Computed values

MgPb2ZnS4 (I-4), at 4 GPa
functional: GGA-PBEsol
volume: 21.2 Å³/atom

ordered InSe₁.₂₅S₀.₇₅ (No. 8), Cm-ordered, unlike-pair fraction 44%
functional: r²SCAN+D3(BJ)
formation energy: -0.56 eV/atom

HfZnMn (No. 107)
functional: PET-OMat-S (machine-learned potential)
formation energy: -0.07 eV/atom

Ta2WMoSe8 (P-6m2), +1.6% uniaxial strain along [11-20], other dimensions held
functional: HSE06+D3(BJ)
density of states within about 0.4 eV of the Fermi level: 0.272 states/eV per atom

CrNi₂ (No. 62)
functional: r²SCAN
volume: 10.6 Å³/atom

ZrHfSe2Te2 (P2/m), -1.5% uniaxial strain along [100]
functional: r²SCAN+rVV10
energy relative to the unstrained cell: 0.669 meV/atom
uniaxial stress, positive in tension: -0.530 GPa

Sc₅Fe₄Cu (No. 123)
functional: PET-OMat-S (machine-learned potential)
bulk modulus: 82 GPa

TlYbF3 (Pm-3m)
functional: r²SCAN
remark: doubtful: two programs disagree under PBEsol; 4f levels left out
computed band gap: 4.84 eV